Computed values

We ran hybrid DFT (HSE06) on Sr4Pb4S4TeSe3 [R3m] and found that its mixing energy relative to SrPbSSe and SrPbSTe in the R3m structure is 9.406 meV atom⁻¹.

We ran WC on ordered SrPbSTe0.75Se0.25 [R3m] (remark: doubtful: it includes the strain energy of another functional's geometry) and found that its mixing energy relative to SrPbSSe and SrPbSTe in the R3m structure is 8.971 meV atom⁻¹.